formula; symmetry; system; functional; D(E) averaged from about 0.2 eV below to about 0.2 eV above EF [states/eV per atom]
barium disilicide; C2/m; -; MS1; 0.326
SrNi2Si2N; I4/mmm; (100) facet, 3.8 Å film; r²SCAN; 0.504